Task: estimate the r2SCAN result for Ga substituting for Si in Cs2SiH6 [Fm-3m] (1 in 8).
Answer: a-axis lattice constant 8.555 Å and volumetric strain based on volume per atom 1.132 %

Q: What does r2SCAN give for ordered Hf$_{0.5}$Ti$_{0.5}$Ni$_2$ [F$\bar{4}$3m, #216]?
A: The a-axis lattice constant is 6.758 Å.

Task: estimate the r2SCAN result for triclinic RbSO4F [No. 2].
Answer: a-axis lattice constant 5.502 Å, b 5.556 Å and c lattice constant 7.538 Å

Task: estimate the r2SCAN result for Nb substituting for Rh in PdRhSe3 [R-3] (1 in 6).
Answer: a-axis lattice constant 6.408 Å, c lattice constant 16.96 Å, average distance from the dopant site to its 6 nearest neighbors 2.577 Å and volumetric strain based on volume per atom 1.652 %

Q: What does r2SCAN give for HfO2 [Pbcn]?
A: The a-axis lattice constant is 4.903 Å, the b is 5.742 Å and the c lattice constant is 5.223 Å.

Task: estimate the r2SCAN result for Sb replacing Cd in ordered CsMg$_{0.5}$Cd$_{0.5}$P [P$\bar{4}$m2, #115] (site fraction 1/8).
Answer: a-axis lattice constant 4.588 Å, c lattice constant 8.530 Å, average distance from the dopant site to its 4 nearest neighbors 2.780 Å and volumetric strain based on volume per atom 1.136 %

Task: estimate the r2SCAN result for Ti2W2N3 [I4/mmm].
Answer: a-axis lattice constant 4.241 Å and c lattice constant 8.304 Å

Q: What does r2SCAN give for Al replacing B (next to 2 N) in B$_5$N$_2$P$_2$As [I$\bar{4}$m2, #119] (site fraction 1/25)?
A: The a-axis lattice constant is 3.030 Å, the c lattice constant is 21.41 Å, the average distance from the dopant site to its 2 nearest neighbors is 1.912 Å and the volumetric strain based on volume per atom is 1.985 %.